Computed values

hexagonal GdH3O3 (-0.5% biaxial strain in the (0001) plane) was studied in MACE-MPA-0 (machine-learned potential), where its energy relative to the unstrained cell equals 0.131 meV/atom and its mean in-plane stress, positive in tension equals -0.429 GPa.

YScIn2N4 [Cm, #8] (+2% biaxial strain in the (100) plane) was studied in r²SCAN, where its energy relative to the unstrained cell equals 11.86 meV/atom and its mean in-plane stress, positive in tension equals 7.413 GPa.